DFT results

Task: estimate the HSE06 result for ordered AlSb$_{0.5}$P$_{0.5}$ (P$\bar{4}$m2).
Answer: elastic Debye temperature 387.6 K

Task: estimate the PET-MAD-S 1.6 (machine-learned potential) result for Pt$_4$CuAg$_3$Bi$_8$ (P$\bar{3}$m1).
Answer: elastic Debye temperature 156.3 K

Q: What does MACE-MPA-0 (machine-learned potential) give for Mn$_3$Cr$_7$FeSi$_5$ (R3m)?
A: The elastic Debye temperature is 466.9 K.

Q: What does PBEsol give for La$_3$NPBi (P2$_1$/m)?
A: The elastic Debye temperature is 210.3 K.

Task: estimate the PBEsol result for LaNi$_3$Zn$_2$ (Cmcm).
Answer: elastic Debye temperature 285.0 K

Q: What does PBEsol give for PtSbAs (P2$_1$/c)?
A: The elastic Debye temperature is 291.7 K.

Task: estimate the r²SCAN result for KMgSbBr$_2$Cl$_4$ (C2).
Answer: elastic Debye temperature 154.9 K

Q: What does PBEsol give for BaCoTe2O8 (C2/m)?
A: The elastic Debye temperature is 253.3 K.

Task: estimate the PBEsol result for TaRuCo$_2$ (I4/mmm).
Answer: elastic Debye temperature 472.8 K

Q: What does PBEsol give for Ca$_3$Ni$_2$Ga$_4$ (C2/m)?
A: The elastic Debye temperature is 273.5 K.

Task: estimate the PBEsol result for SrNiH6 (R-3m).
Answer: elastic Debye temperature 429.7 K

Q: What does PBEsol give for Y2NiF8 (C2/m)?
A: The elastic Debye temperature is 417.7 K.

Task: estimate the PBEsol result for Ru$_2$PtCuAl$_2$ (Cmmm).
Answer: elastic Debye temperature 423.7 K

Task: estimate the PBEsol result for Sc4ZrN5 (Immm).
Answer: elastic Debye temperature 858.9 K

Q: What does MACE-MPA-0 (machine-learned potential) give for SrCaCo$_4$B$_4$ (F222)?
A: The elastic Debye temperature is 465.2 K.

Q: What does PBEsol give for Y$_3$Zn$_2$Al$_3$ (Cmcm)?
A: The elastic Debye temperature is 388.4 K.